First-principles data

When As1 B1 Ca1 O5 [P3121] is calculated with r²SCAN, the volume is 11.6 Å³ per atom.
We ran r²SCAN on Al2 Mn1 [P4/mmm] and found that its theoretical band gap is 0.00 eV.